{"formula": "ZnSnGe₂O₇", "sg": "C2, monoclinic", "case": "Al dopant on a Sn site (Al_Sn), 1 in every 4 substituted", "xc": "r2SCAN+D3(BJ)-ATM", "total magnetic moment per cell [Bohr magnetons]": 1, "maximum local spin moment [Bohr magnetons]": 0.118}
{"formula": "MgMn₄O₈", "sg": "C2, monoclinic", "case": "S dopant on an O site (S_O) (site 4 of 4), 1 in every 16 substituted", "xc": "DFT-r2SCAN", "total magnetic moment per cell [Bohr magnetons]": 0.000, "maximum local spin moment [Bohr magnetons]": 3.655}
{"formula": "Fr2LiInCl6", "sg": "Fm-3m", "case": "neutral Fr vacancy, 30-atom cell", "xc": "DFT-r2SCAN", "remark": "doubtful: the moment doesn't fit the electron count, so bands are partly filled on this k-mesh", "total magnetic moment per cell [Bohr magnetons]": 0.777, "maximum local spin moment [Bohr magnetons]": 0.101}
{"formula": "V₂CrS₄Se₂", "sg": "P3m1, trigonal", "case": "P dopant on a Se site (P_Se) (site 2 of 2), 1 in every 8 substituted", "xc": "rev-vdW-DF2", "remark": "doubtful: the moment doesn't fit the electron count, so bands are partly filled on this k-mesh", "total magnetic moment per cell [Bohr magnetons]": 7.25, "maximum local spin moment [Bohr magnetons]": 0.762}
{"formula": "ordered In₀.₂Ga₀.₄Al₀.₄P", "sg": "Cm, monoclinic", "case": "neutral vacancy on the P sublattice (V_P) (next to 1 Al, 1 Ga and 2 In), 30 atoms per supercell", "xc": "DFT-r2SCAN", "total magnetic moment per cell [Bohr magnetons]": 1, "maximum local spin moment [Bohr magnetons]": 0.174}
{"formula": "MgNiO₂", "sg": "Pmmm, orthorhombic", "case": "F dopant on an O site (F_O) (next to 4 Mg and 2 Ni), 1 in every 24 substituted", "xc": "r2SCAN+rVV10", "remark": "doubtful", "total magnetic moment per cell [Bohr magnetons]": 0.001, "maximum local spin moment [Bohr magnetons]": 1.557}
{"formula": "NaCuZr₂F₁₁", "sg": "P1̄, triclinic", "case": "neutral vacancy on the F sublattice (V_F) (site 1 of 6), 30 atoms per supercell", "xc": "r2SCAN+rVV10", "remark": "doubtful", "total magnetic moment per cell [Bohr magnetons]": 0.386, "maximum local spin moment [Bohr magnetons]": 0.597}
{"formula": "trirutile Ta₂VO₆", "case": "Na dopant on a vanadium site (Na_V), 1 in every 4 substituted", "xc": "DFT-r2SCAN", "remark": "not the ground state", "total magnetic moment per cell [Bohr magnetons]": 8, "maximum local spin moment [Bohr magnetons]": 2.094}
{"formula": "TaCl₄", "sg": "C2/m, monoclinic", "case": "neutral vacancy on the Cl sublattice (V_Cl) (site 1 of 3), 40 atoms per supercell", "xc": "r2SCAN+D3(BJ)", "total magnetic moment per cell [Bohr magnetons]": 1, "maximum local spin moment [Bohr magnetons]": 0.192}
{"formula": "Na₂Pd₃O₄", "sg": "Immm, orthorhombic", "case": "Cu dopant on a Pd site (Cu_Pd) (site 2 of 2), 1 in every 12 substituted", "xc": "DFT-r2SCAN", "total magnetic moment per cell [Bohr magnetons]": 1, "maximum local spin moment [Bohr magnetons]": 0.593}
{"formula": "Rb₂TaSCl₅", "sg": "I4mm, tetragonal", "case": "N dopant on a S site (N_S), 1 in every 4 substituted", "xc": "DFT-PBEsol", "total magnetic moment per cell [Bohr magnetons]": 1, "maximum local spin moment [Bohr magnetons]": 0.556}
{"formula": "Hf₃SnS₈", "sg": "P2/m, monoclinic", "case": "Nb dopant on a Hf site (Nb_Hf) (site 1 of 2), 1 in every 6 substituted", "xc": "r2SCAN+D3(BJ)", "total magnetic moment per cell [Bohr magnetons]": 1, "maximum local spin moment [Bohr magnetons]": 0.481}
{"formula": "RbZn₂BO₃Br₂", "sg": "R32, rhombohedral", "case": "neutral Zn antisite on the Br site (Zn_Br), 36 atoms per supercell", "xc": "DFT-r2SCAN", "total magnetic moment per cell [Bohr magnetons]": 1, "maximum local spin moment [Bohr magnetons]": 0.150}
{"formula": "Na2LaBiTe4", "sg": "P2/m", "case": "Zr substituting for La, 1 in 4", "xc": "r2SCAN+D3(BJ)-ATM", "total magnetic moment per cell [Bohr magnetons]": 1, "maximum local spin moment [Bohr magnetons]": 0.656}
{"formula": "HFeO₂", "sg": "P1, triclinic", "case": "Zn dopant on a Fe site (Zn_Fe) (site 2 of 2), 1 in every 16 substituted", "xc": "rVV10", "remark": "doubtful: the cell isn't fully relaxed", "total magnetic moment per cell [Bohr magnetons]": 4, "maximum local spin moment [Bohr magnetons]": 3.570}
{"formula": "WFePd₆", "sg": "P4/mmm, tetragonal", "case": "Ni dopant on a Fe site (Ni_Fe), 1 in every 4 substituted", "xc": "HSEsol", "total magnetic moment per cell [Bohr magnetons]": 14.46, "maximum local spin moment [Bohr magnetons]": 3.697}
{"formula": "ordered Ga₀.₇₅Al₀.₂₅Se₀.₇₅S₀.₂₅", "sg": "P6₃mc, hexagonal", "case": "Ge dopant on an Al site (Ge_Al), 1 in every 6 substituted", "xc": "HSE06+D3(BJ)", "remark": "doubtful", "total magnetic moment per cell [Bohr magnetons]": 0.500, "maximum local spin moment [Bohr magnetons]": 0.084}
{"formula": "δ-LiAlO₂", "case": "Zn dopant on an Al site (Zn_Al), 1 in every 10 substituted", "xc": "DFT-r2SCAN", "total magnetic moment per cell [Bohr magnetons]": 1, "maximum local spin moment [Bohr magnetons]": 0.194}
{"formula": "ordered In₀.₇₅Ga₀.₂₅As", "sg": "Pm, monoclinic", "case": "neutral interstitial As (Asᵢ), 32 atoms per supercell", "xc": "DFT (LDA)", "total magnetic moment per cell [Bohr magnetons]": 0.916, "maximum local spin moment [Bohr magnetons]": 0.399}
{"formula": "NiTe₂V₂O₁₀", "sg": "P1̄, triclinic", "case": "neutral vacancy on the O sublattice (v_O) (next to 1 Te and 2 V), 30 atoms per supercell", "xc": "MS1", "total magnetic moment per cell [Bohr magnetons]": 4, "maximum local spin moment [Bohr magnetons]": 1.638}
{"formula": "ordered Mg₁.₅Cd₀.₅SnO₃", "sg": "Pm, monoclinic", "case": "Cu dopant on a Sn site (Cu_Sn) (4-fold site), 1 in every 4 substituted", "xc": "AM05+U", "total magnetic moment per cell [Bohr magnetons]": 1, "maximum local spin moment [Bohr magnetons]": 0.566}
{"formula": "InAl2BP4", "sg": "Cm", "case": "neutral P vacancy (site 3 of 4), 32-atom cell", "xc": "r2SCAN+rVV10", "remark": "doubtful", "total magnetic moment per cell [Bohr magnetons]": 1}
{"formula": "TaPtAl", "sg": "F-43m", "case": "neutral Al-on-Pt antisite, 24-atom cell", "xc": "M08-HX", "remark": "doubtful", "total magnetic moment per cell [Bohr magnetons]": 0.250, "maximum local spin moment [Bohr magnetons]": 0.013}
{"formula": "UPb₂TeO₈", "sg": "P2₁/c, monoclinic", "case": "neutral vacancy on the O sublattice (V_O) (site 3 of 4), 24 atoms per supercell", "xc": "PBEsol+U", "total magnetic moment per cell [Bohr magnetons]": 2, "maximum local spin moment [Bohr magnetons]": 0.821}
{"formula": "ordered GaP₀.₅As₀.₅", "sg": "Pm, monoclinic", "case": "Sn dopant on a P site (Sn_P) (site 1 of 4), 1 in every 8 substituted", "xc": "r2SCANh", "remark": "doubtful", "total magnetic moment per cell [Bohr magnetons]": 0.000, "maximum local spin moment [Bohr magnetons]": 0.000}
{"formula": "hexagonal La2O3", "sg": "P-3m1", "case": "Br substituting for O (4-fold site), 1 in 27", "xc": "TASK", "remark": "doubtful", "total magnetic moment per cell [Bohr magnetons]": 0.998}
{"formula": "Ca₄IrO₆", "sg": "R3̄c, rhombohedral", "case": "Ag dopant on an Ir site (Ag_Ir), 1 in every 4 substituted", "xc": "DFT-r2SCAN", "remark": "doubtful", "total magnetic moment per cell [Bohr magnetons]": 6}
{"formula": "Sr₂CoNbO₆", "sg": "Fm3̄m, cubic", "case": "neutral Nb antisite on the Co site (Nb_Co), 40 atoms per supercell", "xc": "r2SCAN+rVV10", "total magnetic moment per cell [Bohr magnetons]": 10, "maximum local spin moment [Bohr magnetons]": 2.780}
{"formula": "monoclinic AlNbO₄", "case": "Rh dopant on a Nb site (Rh_Nb), 1 in every 6 substituted", "xc": "vdW-DF-cx", "total magnetic moment per cell [Bohr magnetons]": 2, "maximum local spin moment [Bohr magnetons]": 0.904}
{"formula": "monoclinic NiWO₄", "case": "Al dopant on a W site (Al_W), 12.5% Al-doped", "xc": "DFT-r2SCAN", "remark": "not the ground state; doubtful", "total magnetic moment per cell [Bohr magnetons]": 17}
{"formula": "MgCdTe2", "sg": "Cm", "case": "Sb substituting for Cd (site 1 of 2), 1 in 12", "xc": "r2SCAN+rVV10", "total magnetic moment per cell [Bohr magnetons]": 1, "maximum local spin moment [Bohr magnetons]": 0.419}
{"formula": "La4Ni3O8", "sg": "I4/mmm", "case": "Ag substituting for Ni (site 1 of 2), 1 in 6", "xc": "DFT-HSE06", "total magnetic moment per cell [Bohr magnetons]": 3, "maximum local spin moment [Bohr magnetons]": 0.878}